Calculated properties

Q: What does DFT-LDA give for TiOsIrIn (F-43m, No. 216)?
A: The volume is 15.0 Å³ per atom.

Q: What does r2SCAN meta-GGA give for In6Al2Sb5As3 (Cm, No. 8)?
A: The formation energy is -0.30 eV per atom.